{"formula": "PrNiGa", "sg": "Pnma", "case": "(210) surface, no spin", "xc": "r²SCAN", "electron work function [eV]": 3.4}